Simulation summary

HSE06 at r2SCAN's lattice run on α-quartz GeO2 [P3121], Hf on Ge's site next to P on Ge's site, charge +1, C1 symmetry finished: mean P–O distance (defect P to 4 O neighbours) = 1.534 angstrom